At the DFT-r2SCAN level, BeZn5SSe5 (space group Pm) shows a direction-averaged hole mass mh (harmonic mean) of 0.337 m₀.
According to DFT-r2SCAN, tetragonal barium titanium nitride BaTiN2 (space group I-42d, tetragonal) has a direction-averaged hole mass mh (harmonic mean) of 0.693 m₀.
According to rev-vdW-DF2, trigonal Mg2SCl2 (space group P-3m1, trigonal) (remark: doubtful) has a direction-averaged hole mass mh (harmonic mean) of 0.674 m₀.
At the DFT-HSE06 level, monoclinic cadmium mercury zinc telluride Cd2HgZnTe4 (space group Pm, monoclinic) shows a direction-averaged hole mass mh (harmonic mean) of 0.188 m₀ and an energy relative to the composition-weighted average of Cd3ZnTe4 and Hg3ZnTe4 in their Amm2 forms of 0.782 meV per atom.
According to DFT-r2SCAN, tetragonal ZnAlBSe4 (space group I-4, tetragonal) has a direction-averaged hole mass mh (harmonic mean) of 1.000 m₀.
At the DFT-r2SCAN level, CaSiTeO6 (space group P312) (remark: doubtful) shows a direction-averaged hole mass mh (harmonic mean) of 3.994 m₀.
According to TASK, rhombohedral Tl3SbSe3 (space group R3m, rhombohedral) (remark: doubtful) has a direction-averaged hole mass mh (harmonic mean) of 0.463 m₀.
According to DFT-r2SCAN, tetragonal K2Mg2SbP (space group P4mm, tetragonal) (periodic 1/1 multilayer) (remark: doubtful) has a direction-averaged hole mass mh (harmonic mean) of 0.602 m₀.